PBEsol run on GaAlIn2Sc2N6 [Cm] (remark: doubtful: the cell and its end members may not have kept one structure) finished: ΔE_mix vs. Cm ScInAlN3 and Cm ScInGaN3 = 2.873 meV per atom